{"formula": "BH3 on Cl/Rh(211) at an Cl precoverage of 5.6 atoms/nm²", "case": "A = 1.07 nm²", "xc": "rev-vdW-DF2", "shortest B–Rh bond length between adsorbate and surface [Å]": 2.12, "shortest H–Rh bond length between adsorbate and surface [Å]": 1.78, "longest B-H bond length in the adsorbate [Å]": 1.49}